Calculated properties

Sr2Ir in Fm-3m by PBEsol => reflectance at 589 nm 35.81 %, refractive index at 589 nm 2.268, imaginary refractive index (589 nm) 1.858, refractive index at 193 nm 1.222, imaginary refractive index (193 nm) 1.932
TiAg3 in Fm-3m by v2-sregTM => reflectance at 589 nm 45.63 %, refractive index at 589 nm 2.864, imaginary refractive index (589 nm) 2.478, refractive index at 193 nm 1.234, imaginary refractive index (193 nm) 1.948
CrB-type NbB in Cmcm by PBEsol => reflectance at 589 nm 53.15 %, refractive index at 589 nm 3.232, imaginary refractive index (589 nm) 3.112, refractive index at 193 nm 2.032, imaginary refractive index (193 nm) 2.397
PdAuAg2Ga6 in P2 by r2SCAN => reflectance at 589 nm 72.78 %, refractive index at 589 nm 2.383, imaginary refractive index (589 nm) 4.855, refractive index at 193 nm 0.861, imaginary refractive index (193 nm) 1.850
Sc2Cu2In in P4/mbm by r2SCAN => reflectance at 589 nm 50.91 %, refractive index at 589 nm 2.825, imaginary refractive index (589 nm) 2.896, refractive index at 193 nm 1.373, imaginary refractive index (193 nm) 1.996
LaCuO3 in R-3c, uniaxially strained by -1% along [0001] by PBEsol => reflectance at 589 nm 42.50 %, refractive index at 589 nm 1.428, imaginary refractive index (589 nm) 2.010, refractive index at 193 nm 2.009, imaginary refractive index (193 nm) 0.750
Sr2NiTaO6 in Fm-3m by TASK => reflectance at 589 nm 6.484 %, refractive index at 589 nm 1.634, imaginary refractive index (589 nm) 0.226, refractive index at 193 nm 2.206, imaginary refractive index (193 nm) 1.228
MnFe4Pd2Ni in P4/mmm, +2.4% [100] uniaxial strain, lateral dimensions fixed by PBEsol => reflectance at 589 nm 63.82 %, refractive index at 589 nm 2.990, imaginary refractive index (589 nm) 4.140, refractive index at 193 nm 1.035, imaginary refractive index (193 nm) 1.884